With r²SCAN, we obtain for TaAlCo4 (F-43m) a ΔEf of -0.10 eV/atom.
With PET-OMat-S (machine-learned potential), we obtain for a (100) slab of Fe8Pt (No. 139) (thickness t = 8.6 Å) a surface energy γ of 2.44 J m⁻².
Calculations on the (100) surface of CoAuCu4Sn6 (C2/m) (18.7 Å film) with SG4 (remark: doubtful: it includes the strain energy of another functional's geometry) yield a surface energy γ of 1.19 J m⁻².
Calculations on the (11-20) surface of MgAgCl3 (R-3) (13.0 Å film) with HSE06 yield a surface energy γ of 0.17 J m⁻².
In experiments on undoped CoPS (pyrite-type derivative, tetragonal), the band gap is 0.4 eV (298 K). Calculations on Co-site Fe in CoPS (No. 29) (sublattice concentration 1/8) with HSE06 yield a computed widest DOS gap near the Fermi level EF of 1.538 eV, a computed gap between the highest occupied and lowest unoccupied levels of 1.538 eV, a net spin magnetization integrated over the cell of 1 μB and a maximum site-projected spin moment of 1.293 μB.
With LDA, we obtain for a neutral In vacancy in Ni6In2BiSb (P-6m2) (30-atom cell) a density of states within about 0.4 eV of the Fermi energy of 0.762 states/eV per atom.
Calculations on HfWN2 (No. 174) with HSE03 yield a density of states within about 0.4 eV of the Fermi energy of 0.124 states/eV per atom.
With HSE06, we obtain for Hf4AlP (No. 124) a density of states within about 0.4 eV of the Fermi energy of 0.411 states/eV per atom.